Computed values

Crystal, Space group, Case, Functional, Remark, Result, lab value
rutile SnO2, P42/mnm, +1.5% biaxial strain in the (001) plane, PBEsol on HSE06 bands + spin-orbit coupling, -, "isotropically averaged electron mobility μe at 300 K 348.3 cm2/V·s; mean μe in the strained plane at 300 K 299.4 cm2/V·s; μn (300 K, normal to strain plane) 445.9 cm2/V·s", "unstrained SnO2 (cassiterite, P42/mnm): electron mobility = 255 cm²/(V s) (lattice mobility)"
w-BN, "P6₃mc, hexagonal", -, PBEsol on HSE06 bands + spin-orbit coupling, -, "isotropically averaged electron mobility μe at 300 K 2492 cm2/V·s; basal-plane electron mobility at 300 K 2278 cm2/V·s; μe along c at 300 K 2920 cm2/V·s; mean μe in the strained plane at 300 K 2599 cm2/V·s; μn (300 K, normal to strain plane) 2278 cm2/V·s; orientation-averaged mobility of holes at 300 K 490.7 cm2/V·s", "BN (cubic, F-43m): electron mobility = 200 cm²/(V s) (300 K), hole mobility = 500 cm²/(V s) (300 K)"
hexagonal YSeH, "P-6m2, hexagonal", uniaxially strained by +2.4% along [11-20], PBEsol on HSE06 bands + spin-orbit coupling, -, isotropically averaged electron mobility μe at 300 K 353.5 cm2/V·s; electron mobility parallel to the applied stress at 300 K 421.3 cm2/V·s; electron mobility μe at 300 K averaged over directions normal to the stress axis 319.7 cm2/V·s; orientation-averaged mobility of holes at 300 K 421.3 cm2/V·s; hole mobility along the stress direction at 300 K 561.2 cm2/V·s; mean hole mobility transverse to the applied stress at 300 K 351.4 cm2/V·s, -
trigonal GaBPSb, "P3m1, trigonal", +4.5% biaxial strain parallel to (0001), PBEsol on HSE06 bands + spin-orbit coupling, "doubtful: the k-mesh, or the interpolation on it, may be too coarse", "isotropically averaged electron mobility μe at 300 K 671.9 cm2/V·s; mean μe in the strained plane at 300 K 946.1 cm2/V·s; μn (300 K, normal to strain plane) 123.6 cm2/V·s; orientation-averaged mobility of holes at 300 K 974.2 cm2/V·s; mean in-plane hole mobility at 300 K (plane of strain) 1188 cm2/V·s; hole mobility perpendicular to the strained plane at 300 K 545.7 cm2/V·s", -